First-principles data

Task: estimate the rev-vdW-DF2 result for the band of the O-H stretch of hydrogen-bonded OH bonded to two Al (the higher in wavenumber of 2 such; one mode per cell) at the reacting site before the step O-H* + O-Hf(OH)3* → (O)2Hf(OH)2* + H2O (earlier: HfCl4 binds at O-H and loses Cl as HCl, then H2O replaces the grafted group's Cl with OH, releasing HCl (three times)) on (0001)-oriented α-Al2O3 with a hydroxylated surface (15.3 bridging OH sites/nm²) (computational cell 1.4 nm² in area) (remark: not checked against measurements).
Answer: IR intensity per cell with the field normal to the surface 97 km/mol

Task: estimate the r2SCAN+rVV10 result for the band of the N-H stretch of weakly hydrogen-bonded NH bonded to three Al (the lower in wavenumber of 2 such; one mode per cell) at the reacting site after the step O-H* + MoO2Cl2 → O-MoO2Cl* + HCl on AlN(10-10), with one OH on each top Al and one H on each top N (0.9 nm² cell) (remark: not checked against measurements; the product may have lower forms).
Answer: IR intensity per cell with the field normal to the surface 27 km/mol

Task: estimate the r2SCAN+rVV10 result for the band of the bend of GeH bonded to three Ge (4 modes per cell) beside the reacting site before the step B2H6(g) → BH3* + BH3(g) (at two bonded surface atoms (bare Ge and bare Ge)) on otherwise hydrogen-terminated Ge(110) surface (computational cell 1.4 nm² in area) (remark: not checked against measurements).
Answer: IR intensity per cell with the field normal to the surface 2.1 km/mol

Task: estimate the PBEsol result for the band of the symmetric stretch of H bonded to Ru and Si (mixed with the antisymmetric stretch of H bonded to Ru and Si; 2 modes per cell) at the reacting site after the step SiH3(NiPr2) → SiH3* + NiPr2* on bare Ru(0001) (1.0 nm² cell) (remark: not checked against measurements; the product may have lower forms).
Answer: IR intensity per cell with the field normal to the surface 7.0 km/mol

Task: estimate the PBEsol result for the band of the rock of CH3 bonded to C (mixed with the skeletal bend at C bonded to three C and O; skeletal bend at Hf bonded to two Cl and three O; the 5th highest in wavenumber of 5 such; one mode per cell) at the reacting site after the step O-HfCl3* + tBuOH → O-HfCl2(OtBu)* + HCl (earlier: HfCl4 binds at O-H and loses Cl as HCl) on SiO2(101) (α-cristobalite, 4.9 single silanols/nm²) (computational cell 1.6 nm² in area) (remark: not checked against measurements; the product may have lower forms).
Answer: IR intensity per cell with the field normal to the surface 2.0 km/mol

Task: estimate the rev-vdW-DF2 result for the band of the wag of CH2 bonded to C and N (mixed with the umbrella of CH3 bonded to C; 2 modes per cell) at the reacting site before the step N-Hf(NH2)(NEtMe)2* + NH3 → N-Hf(NH2)2(NEtMe)* + HNEtMe (earlier: Hf(NEtMe)4 binds at N-H and loses NEtMe as HNEtMe, then NH3 replaces the grafted group's NEtMe with NH2, releasing HNEtMe) on β-Si3N4(0001) with 6.0 NH2 and 6.0 NH per nm² (1.5 nm² cell) (remark: not checked against measurements).
Answer: IR intensity per cell with the field normal to the surface 1.3 km/mol

Task: estimate the PBEsol result for the band of the C-C stretch of CH3 bonded to C (the highest in wavenumber of 3 such; 3 modes per cell) at the reacting site after the step Si-H* + Hf(NEt2)4 → Si-Hf(NEt2)3* + HNEt2 on H-saturated Si(100)-2×1 (two H per dimer, one on each Si) (computational cell 1.2 nm² in area) (remark: not checked against measurements; the product may have lower forms; rough, from few k-points).
Answer: infrared band strength per cell, summed over the two in-plane axes 65 km/mol

Q: What does r2SCAN+rVV10 give for the band of the antisymmetric Al-N stretch of N bonded to two Al and two C (mixed with the skeletal bend at N bonded to two Al and two C; one mode per cell) at the reacting site before the step SiMe3* → SiMe2* + Me* (earlier: SiMe3(NMe2) dissociates at its bond to NMe2) on pristine Al(111) slab (computational cell 1.1 nm² in area) (remark: not checked against measurements)?
A: The IR intensity per cell with the field normal to the surface is 1.0 km/mol.

Task: estimate the r2SCAN+rVV10 result for the band of the wag of H bonded to B and Mo (2 modes per cell) at the reacting site after the step BH3 → BH2* + H* on pristine Mo(110) slab (computational cell 1.1 nm² in area) (remark: not checked against measurements; the product may have lower forms).
Answer: IR intensity per cell with the field normal to the surface 0.0 km/mol

Q: What does PBEsol give for the band of the antisymmetric Hf-O stretch of O bonded to three Hf and Ru (mixed with the Hf-O stretch of O bonded to two Hf and Ru; the lower in wavenumber of 2 such; 2 modes per cell) at the reacting site after the step O-H* + RuCp2 → O-Ru(C5H5)* + CpH on hydroxylated m-HfO2(-111) surface (OH coverage: 2.3 nm⁻² terminal, 2.3 nm⁻² bridging) (computational cell 1.3 nm² in area) (remark: not checked against measurements; the product may have lower forms)?
A: The IR intensity per cell with the field normal to the surface is 22 km/mol.

Q: What does PBEsol give for the band of the bend of OH bonded to Hf and In (the lower in wavenumber of 2 such; one mode per cell) at the reacting site after the step O-HfCl3* + H2O → O-HfCl2(OH)* + HCl (earlier: HfCl4 binds at O-H and loses Cl as HCl) on amorphous InGaZnO4 surface with 6.9 OH groups per nm² (computational cell 1.2 nm² in area) (remark: not checked against measurements; one small patch, and a learned potential made the glass; other bonds also changed, which the equation doesn't show; the product may have lower forms; less sure, as it couples to atoms that were held; rough, from few k-points)?
A: The infrared band strength per cell, summed over the two in-plane axes is 110 km/mol.

Task: estimate the r2SCAN+rVV10 result for the band of the in-plane vibration of H bonded to three Ir (the lower in wavenumber of 2 such; one mode per cell) at the reacting site after the step Me* → CH2* + H* (earlier: Me is adsorbed alone) on pristine Ir(111) slab (computational cell 1.0 nm² in area) (remark: not checked against measurements; other bonds also changed, which the equation doesn't show; the product may have lower forms).
Answer: IR intensity per cell with the field normal to the surface 0.1 km/mol